ScSr2KSe4 (space group Cmmm, #65) by DFT (r2SCAN) → atomic volume 28.6 Å3/atom
TcRe2C (space group P-3m1, #164) by DFT-PBE → atomic volume 12.4 Å3/atom